Computed values

transition-state theory on HSE06-D3(BJ)//r2SCAN+rVV10 gives the reaction O-H* + HfCp2Me2 → O-Hf(C5H5)2Me* + CH4 (HfCp2Me2 = bis(cyclopentadienyl)dimethylhafnium) at a full inhibitor layer of butylphosphonic acid (bound by BuPO3H2 + OH* → PC4H10O3* + H2O; 3.4 per nm²), less one molecule per cell, on amorphous SiO2 with 4.1×10¹⁴ OH/cm² (lateral cell area 1.45 nm², under 10 Pa of gas) (remark: not checked against measurements; a higher saddle may lie on the way; one patch of a glass that a learned potential made; the slab has a lower form; with estimated vibrations) a log10(k/s⁻¹) from the adsorbed state at 250 °C of 1.6.